Calculated properties

| compound | symmetry | case | theory | result |
|---|---|---|---|---|
| GeLi4Mg2S8Si3Te4 | P1 | - | r2SCAN | theoretical electronic band gap 1.7 eV |
| GaAlTe2 | Cmc21 | - | r2SCAN+rVV10 | theoretical electronic band gap 1.8 eV |
| Bi2Ca6S9 | Cmcm | - | r2SCAN+rVV10 | theoretical density 3.90 g/cc; energy above the lowest-energy combination of other phases 28 meV per atom; cohesion energy 4.57 eV per atom |
| Cd2Ga2S5 | C2 | P_S | r2SCAN, against HSE06's band edges | donor energy level below the bottom of the conduction band 1.80 eV; acceptor level above the VBM 1.47 eV; depth of the deepest CTL from the closest band edge 1.41 eV; E_peak of the acceptor emission 0.94 eV; classical carrier capture barrier ΔEb 0.42 eV |